Simulation summary

Formula; System; Functional; Remark; Stable charge across the gap of GaN [e]
magnesium on the gallium site near the interface of Si3N4 on polar-face GaN; 3.2 Å into the GaN from interface 1, the Ga face, (0001), of GaN against Si3N4; r2SCAN; "one site in one model; shallow levels aren't counted"; -1